formula & symmetry & case & method & remark & result \\
\hline
trigonal MnFe$_{2}$Ni & P3m1, trigonal & - & r2SCAN+rVV10 & - & magnetic moment per atom 2.51 μ_B/atom \\
Sc6As3PS2 & C2/m & - & r2SCAN & - & cell length a 16.53 angstrom; length of lattice vector b 3.793 angstrom; length of lattice vector c 7.590 angstrom \\
cubic ordered Hf$_{0.25}$Zr$_{0.75}$CoNiZn & P$\bar{4}$3m, cubic & - & PBEsol & - & formation energy -0.34 eV/atom \\
orthorhombic Ca$_{3}$FeN$_{3}$ (001) surface & Cmcm, orthorhombic & t$_{film}$ = 12.4 Å & PBEsol & - & magnetic moment per atom 0.36 μ_B/atom \\
hexagonal EuCdPb & P6$_{3}$mc, hexagonal & - & HSE06 & doubtful: it includes the strain energy of another functional's geometry & formation energy -0.52 eV/atom \\
double perovskite Sr$_{2}$AlTaO$_{6}$ & Fm$\bar{3}$m, cubic & platinum incorporated on the aluminum sublattice (Pt$_{\mathrm{Al}}$), sublattice concentration 1/4 & LDA & doubtful & total spin moment m$_{s}$ of the cell 0.407 Bohr magnetons; largest single-site spin moment (m$_{max}$) 0.231 Bohr magnetons \\
orthorhombic Cs$_{2}$TiP$_{2}$ & Ibam, orthorhombic & neutral interstitial hydrogen atom (H$_{\mathrm{i}}$), 30 atoms/cell & r2SCAN & - & total spin moment m$_{s}$ of the cell 1 Bohr magnetons; largest single-site spin moment (m$_{max}$) 0.440 Bohr magnetons \\
monoclinic Ga$_{2}$AlAs$_{3}$ (100) surface & C2, monoclinic & t$_{film}$ = 18.0 Å & LDA & - & EA 4.39 eV \\
tetragonal ScZrBi & I4/mmm, tetragonal & hafnium incorporated on the zirconium sublattice (Hf$_{\mathrm{Zr}}$), sublattice concentration 1/10 & r2SCAN & - & substitutional energy 0.34 eV \\
tetragonal SrScAs (100) surface & I4/mmm, tetragonal & t$_{film}$ = 4.4 Å & PBEsol & - & workfunction 2.80 eV \\
Ca4MoW2SeO16 & P2 & - & r2SCAN & - & average distance between Mo and its 4 nearest neighbours 1.781 angstrom; average distance between Se and its 4 nearest neighbours 1.662 angstrom \\
BaRuPF & P4/nmm & - & PBEsol+DMFT & - & calculated electronic band gap 0.00 eV \\